According to r²SCAN, VPd2Au (space group P4/mmm) has a shear modulus of 53.4 GPa, a tensile modulus of 144 GPa, a Poisson's ratio (μ) of 0.35, a mass per unit volume of 12.5 g cm⁻³, a bulk modulus under hydrostatic loading of 164 GPa and a universal anisotropy index A^U of 0.83.

According to r²SCAN, Nb2Co4P3 (space group P-62m) has a shear modulus of 124 GPa, a tensile modulus of 317 GPa, a Poisson's ratio (μ) of 0.28, a mass per unit volume of 7.87 g cm⁻³, a bulk modulus under hydrostatic loading of 244 GPa and a universal anisotropy index A^U of 0.04.

At the r²SCAN level, Ru2SiB2 (space group I4/mmm) shows a shear modulus of 176 GPa, a tensile modulus of 442 GPa, a Poisson's ratio (μ) of 0.26, a mass per unit volume of 8.10 g cm⁻³, a bulk modulus under hydrostatic loading of 299 GPa and a universal anisotropy index A^U of 0.29.

At the r2SCAN+rVV10 level, Ca2LaSe3 (space group P-3m1) shows a shear modulus of 37.0 GPa, a tensile modulus of 92.1 GPa, a Poisson's ratio (μ) of 0.24, a mass per unit volume of 4.76 g cm⁻³, a bulk modulus under hydrostatic loading of 60.1 GPa and a universal anisotropy index A^U of 1.0.